Calculated properties

crystal & symmetry & functional & result \\
\hline
hexagonal Os2BeB & P-6m2 & LDA & 1/α at 30.4 nm (TDDFT) 22.9 nm; 1/α at 58.4 nm (TDDFT) 5.0 nm; 30.4 nm reflectivity calculated with time-dependent DFT 1.41 %; 58.4 nm reflectivity calculated with time-dependent DFT 37.1 % \\
monoclinic Ho3BiO3 & C2/m & r²SCAN & shear elastic modulus 49 GPa; Young's modulus 129 GPa \\